Computed values

| formula | symmetry | theory | result |
|---|---|---|---|
| Ga4Te3 | Pnnm | r2SCAN+rVV10 | splitting of the top two valence bands 0.22 eV |
| Sr2MgPt7P3 | I-4m2 | r2SCAN meta-GGA | mean Bader basin volume V_Bader of Sr 15.8 Å^3; mean Bader basin volume V_Bader of Mg 5.2 Å^3; mean Bader basin volume V_Bader of Pt 20.8 Å^3; mean Bader basin volume V_Bader of P 15.0 Å^3 |
| Gd4Zr3O12 | P-1 | r2SCAN meta-GGA | maximum spin moment within an atomic sphere 6.84 μB |
| C7H5ClN2O | P21/c | r2SCAN+rVV10 | hull distance 281 meV atom⁻¹; cohesive energy of the solid 5.12 eV/atom; mass density 1.71 g/cc |
| Ta2VSi2 | P4/mbm | r2SCAN meta-GGA | atomic volume 14.8 A^3/atom |
| Hf3CBi2 | Immm | r2SCAN+rVV10 | CIELAB lightness L* 74; colour parameter a* -2; CIE b* -2; chroma C* 3 |
| Cu4AlS4 | I-42m | r2SCAN meta-GGA | interband imaginary permittivity ε″ at 3 eV 2.7; interband imaginary permittivity ε″ at 5 eV 9.4 |
| Sc2Pt2Si | C2/c | r2SCAN meta-GGA | Vzz at the Sc nucleus -2.21 ×10²¹ V/m²; EFG asymmetry parameter η at the Sc site 0.77; Sc quadrupolar coupling magnitude 11.8 MHz; position of the highest-frequency peak in the scandium NQR spectrum 2.36 MHz; Vzz at the Si nucleus 1.70 ×10²¹ V/m²; EFG asymmetry parameter η at the Si site 0.20 |
| Au2ZnSn | P21/m | r2SCAN meta-GGA | CIELAB lightness L* 91; colour parameter a* 0.00; CIE b* 4; chroma C* 4 |
| AgAsSe3F6 | C2/m | r2SCAN+SOC | SOC-induced valence-band spin splitting 0.00 meV; α (VB spin splitting) 0.00 eV Å; conduction-band spin splitting Δc 0.00 meV; conduction-band spin-splitting coefficient α 0.00 eV Å |
| Sr3Ni2Ge3 | Cmcm | r2SCAN meta-GGA | bandwidth of hyperbolic dispersion 0.00 eV; avg. Im ε_inter for λ from 800 to 2500 nm 21 |
| K2NaNiF6 | I4/mmm | r2SCAN+U | n(K 3p) per atom summed over filled states 6.0; centroid of the occupied K 3p PDOS (E_VBM = 0) -10.66 eV; n(Ni 3d) per atom summed over filled states 7.9; centroid of the occupied Ni 3d PDOS (E_VBM = 0) -3.31 eV; n(F 2p) per atom summed over filled states 5.7; centroid of the occupied F 2p PDOS (E_VBM = 0) -2.54 eV |